First-principles data

According to PBE+D3(BJ), substitutional In on the Mg site in trigonal MgAl2SiO6 (space group P-3m1, trigonal) (1 in 4) has an energy of substitution of 4.6 eV.
At the r2SCAN+D3(BJ)-ATM level, trigonal Cu2AlGaO4 (space group P-3m1, trigonal) shows an atomic volume of 10 Å^3/atom.
At the MACE-MPA-0 (machine-learned potential) level, PbO (space group P4/nmm) (remark: doubtful: it includes the strain energy of another functional's geometry) shows a heat of formation of -1.2 eV atom⁻¹. When PbO (P4/nmm) is measured, the formation enthalpy is -218.99 kJ/mol (red, 298 K).
According to HSE06@PBE, orthorhombic AuAlSe2 (space group Pmn21, orthorhombic) has a calculated band gap E_g of 1.0 eV.
According to PBEsol, tetragonal Cs2MnH5F (space group I4mm, tetragonal) has an atomic volume of 19 Å^3/atom.
At the PBE+D3(BJ) level, an ultrathin sheet of rhombohedral Sb2SeTe2 (space group R3m, rhombohedral) (3 layers) (remark: doubtful) shows an E_vac − E_VBM of 5.3 eV.
At the PBE level, a (0001) slab of rhombohedral Ag (space group R-3m, rhombohedral) (21.8 Å film) shows a D(E) averaged from about 0.2 eV below to about 0.2 eV above E_F of 0.304 states/eV per atom.
According to r2SCAN, an ultrathin sheet of InAlSSe has a unit-cell edge length a of 3.811 Å, an average nearest-neighbor distance of 2.489 Å, a distance between the outermost atomic planes of 5.003 Å and a mean nearest-neighbour (NN) distance of aluminum for a coordination number of 4 of 2.519 Å.
At the PBEsol level, monoclinic Mg2SnGeN4 (space group Pc, monoclinic) shows a directionally averaged hole effective mass (harmonic mean) of 0.487 m_0.
At the mBJ level, monoclinic HfZrO4 (space group P21, monoclinic) shows a calculated largest eigenvalue gap in the neighborhood of the Fermi level of 4.863 eV and a calculated occupied-unoccupied gap of 4.863 eV.
According to PBEsol, monoclinic Ta3Zr2NbSn2 (space group Pm, monoclinic) has a D(E) averaged from about 0.4 eV below to about 0.4 eV above E_F of 1.173 states/eV per atom and an enthalpy of mixing ΔH_mix from the Pmm2 end members Ta3Nb3Sn2 and Ta3Zr3Sn2 of 14.44 meV per atom.
According to r2SCAN, rhombohedral K4HgP2 (space group R-3m, rhombohedral) has a maximum zone-centre vibrational frequency of the computational cell of 330.3 cm⁻¹.
According to HSEsol, an ultrathin sheet of 1T-SnS2 (1 layer) has an E_vac − E_VBM of 7.4 eV. In the lab, SnS2 (P-3m1) shows an ionisation energy of 6.44 eV (single crystal, 300 K, slight surface contamination, possible band bending, XPS).
According to PBE+D3(BJ), neutral F at an interstitial site in trigonal SnSSe (space group P3m1, trigonal) (24-atom cell, from the pure elements) has an E_form of -1.4 eV.
According to r2SCAN, tetragonal ScAlN2 (space group P4/mmm, tetragonal) has a maximum zone-centre vibrational frequency of the computational cell of 652.9 cm⁻¹.
At the PBE+D3 level, a neutral Zn-on-Se antisite defect in 2H-ZnSe (36-atom cell, Zn-rich) (remark: doubtful: it includes the strain energy of another functional's geometry) shows an E_form of 3.9 eV.